DFT results

An O atom (neighbours Zn at 2.05 Å (which has 4 O), In at 2.13 Å (5 O), In at 2.18 Å (5 O), In at 2.27 Å (4 O); 2.99 Å from the defect) at an O vacancy (charge +1; the missing O was bonded to 3 In; nearest metals In at 2.1 Å, In at 2.2 Å, In at 2.3 Å, Zn at 2.9 Å and Ga at 3.4 Å) in amorphous InGaZnO4 (cooled at 3 K/ps) was studied in HSE06 on r2SCAN geometries (remark: a learned potential made the glass; this form is never the stable one in HSE06), where its s-orbital spin population in the atom's PAW sphere equals 0.015 electrons and its p-orbital spin population in the atom's PAW sphere equals 0.065 electrons.
An In atom (neighbours O at 2.02, 2.03, 2.09 and 2.13 Å; nearest metal Zn at 3.19 Å; 5.48 Å from the defect) at an O vacancy holding one H (charge 0; as H on metal; the missing O was bonded to 1 Ga and 3 Zn; nearest metals Zn at 1.8 Å, Ga at 1.8 Å, Zn at 2.9 Å, Zn at 3.4 Å and Zn at 3.4 Å) in amorphous indium gallium zinc oxide with an atomic ratio of In:Ga:Zn = 1:1:2 was studied in HSE06 on r2SCAN geometries (remark: a learned potential made the glass; this form is never the stable one in HSE06), where its s-orbital spin population in the atom's PAW sphere equals 0.001 electrons, its p-orbital spin population in the atom's PAW sphere equals 0.001 electrons and its d component of the site-projected spin magnetisation (PAW sphere) equals 0.000 electrons.
Within r²SCAN, an O atom (neighbours Ga at 1.80 Å (which has 3 O), Ga at 2.01 Å (5 O), In at 2.11 Å (6 O); 2.75 Å from the defect) at an O vacancy (charge +1; the missing O was bonded to 2 In and 1 Ga; nearest metals Ga at 1.8 Å, In at 2.1 Å, In at 2.4 Å, In at 2.8 Å and Ga at 3.4 Å) in amorphous indium gallium zinc oxide with an atomic ratio of In:Ga:Zn = 2:1:1 (remark: a learned potential made the glass; this form is never the stable one in HSE06) is found to have a s-orbital spin population in the atom's PAW sphere of 0.003 electrons and a p-orbital spin population in the atom's PAW sphere of 0.066 electrons.
An In atom (neighbours O at 2.09, 2.19, 2.21, 2.26, 2.32 and 2.34 Å; nearest metal Zn at 3.00 Å; 5.55 Å from the defect) at an O vacancy (charge +1; the missing O was bonded to 1 In, 1 Ga and 1 Zn; nearest metals In at 2.1 Å, Ga at 2.2 Å, Zn at 2.4 Å, Zn at 3.2 Å and Ga at 3.2 Å) in amorphous indium gallium zinc oxide with an atomic ratio of In:Ga:Zn = 1:3:6 was studied in LAK on r2SCAN geometries (remark: a learned potential made the glass; it may ionize in a larger cell; this form is never the stable one in HSE06), where its s-orbital spin population in the atom's PAW sphere equals 0.006 electrons, its p-orbital spin population in the atom's PAW sphere equals 0.003 electrons and its d component of the site-projected spin magnetisation (PAW sphere) equals 0.000 electrons.
Within LAK on r2SCAN geometries, an H atom (neighbours Zn at 1.75 Å (which has 4 O), In at 2.12 Å (5 O); nearest O at 2.40 and 2.56 Å) with the most spin in its sphere at interstitial H (charge 0; as H on metal; nearest metals Zn at 1.7 Å, In at 2.1 Å, Zn at 3.0 Å, Zn at 3.3 Å and In at 3.4 Å) in amorphous ternary oxide containing indium and zinc in a mole ratio of 2 to 1 (remark: a learned potential made the glass; the structure isn't a minimum in HSE06; this form is never the stable one in HSE06) is found to have a s-orbital spin population in the atom's PAW sphere of 0.195 electrons.
Within HSE06 on r2SCAN geometries, an In atom (neighbours O at 2.04, 2.06 and 2.12 Å; H at 2.29 Å; nearest metal In at 3.23 Å; 2.07 Å from the defect) with the most spin in its sphere at an O vacancy holding one H (charge 0; as H on metal; the missing O was bonded to 4 In; nearest metals In at 2.1 Å, In at 2.1 Å, In at 2.6 Å, In at 2.6 Å and In at 2.9 Å) in amorphous indium gallium zinc oxide with an atomic ratio of In:Ga:Zn = 3:1:1 (remark: a learned potential made the glass; it may ionize in a larger cell; this form is never the stable one in HSE06) is found to have a s-orbital spin population in the atom's PAW sphere of 0.160 electrons, a p-orbital spin population in the atom's PAW sphere of 0.093 electrons and a d component of the site-projected spin magnetisation (PAW sphere) of 0.005 electrons.
A Ga atom (neighbours O at 1.85, 1.85 and 1.95 Å; nearest metal Ga at 3.12 Å; 1.79 Å from the defect) with the most spin in its sphere at an O vacancy (charge +1; the missing O was bonded to 2 Ga and 1 Zn; nearest metals Ga at 1.8 Å, Zn at 2.4 Å, Ga at 3.0 Å, Ga at 3.1 Å and Ga at 3.2 Å) in amorphous Ga-Zn oxide (Ga:Zn = 2:1) was studied in r²SCAN (remark: a learned potential made the glass; this form is never the stable one in HSE06), where its s-orbital spin population in the atom's PAW sphere equals 0.172 electrons, its p-orbital spin population in the atom's PAW sphere equals 0.134 electrons and its d component of the site-projected spin magnetisation (PAW sphere) equals 0.001 electrons.
A Zn atom (neighbours O at 1.90, 1.92 and 1.93 Å; nearest metal Zn at 2.94 Å; 2.36 Å from the defect) at an O vacancy (charge +1; the missing O was bonded to 4 Zn; nearest metals Zn at 1.8 Å, Zn at 2.4 Å, Zn at 2.5 Å, Zn at 2.5 Å and Ga at 3.2 Å) in amorphous Ga-Zn oxide (Ga:Zn = 1:2) was studied in HSE06 on r2SCAN geometries (remark: a learned potential made the glass; this form is never the stable one in HSE06), where its s-orbital spin population in the atom's PAW sphere equals 0.009 electrons, its p-orbital spin population in the atom's PAW sphere equals 0.018 electrons and its d component of the site-projected spin magnetisation (PAW sphere) equals 0.013 electrons.